Simulation summary

The recoil ejection of N from the surface of (100) face of TiN with no adsorbed species (kick 50° from the outward normal at a random open azimuth to the N atom, which has 5 N-Ti bonds to the surface and is outermost, 0.71 nm² cell at 0 K, one trajectory after a recoil of 12.61 eV) was studied in r2SCAN molecular dynamics, where its restoring force on the nitrogen atom at t = 68.26 fs equals 0.15 eV/Å.